First-principles data

## Sc2AlGaW2O12 (P-3)
DFT-PBEsol results
ΔH_f: -2.58 eV atom⁻¹

## BeSnPAs (I2_12_12_1, orthorhombic)
PET-OMat-S (machine-learned potential) results
ΔH_f: -0.21 eV atom⁻¹

## Cu3AgIn2 (P1)
DFT-PBEsol results
ΔH_f: 0.03 eV atom⁻¹

## Ru2RhAl (P2/m)
DFT-PBEsol results
ΔH_f: -0.21 eV atom⁻¹

## Y3CdAl3Ge2 (P-62m, hexagonal)
hybrid DFT (HSE06) results
ΔH_f: -0.62 eV atom⁻¹

## AuCu5Ga2 (I4/mmm, tetragonal)
r2SCAN+SOC results
ΔH_f: -0.08 eV atom⁻¹

## AlSH (P-6m2, hexagonal)
DFT (LDA) results
ΔH_f: -0.35 eV atom⁻¹

## Sc6SnSi2Te3 (C2/m, monoclinic)
DFT (r2SCAN) results
ΔH_f: -1.06 eV atom⁻¹

## BaB2SiSe6 (P1, triclinic)
hybrid DFT (HSE06) results
ΔH_f: -0.75 eV atom⁻¹

## W8Hg (I4/mmm, tetragonal)
DFT (LDA) results
ΔH_f: 0.28 eV atom⁻¹

## PbGe6Si (P3m1)
DFT (LDA) results
ΔH_f: 0.15 eV atom⁻¹

## MgSrAu2Zn2 (P-3m1)
DFT (LDA) results
ΔH_f: -0.54 eV atom⁻¹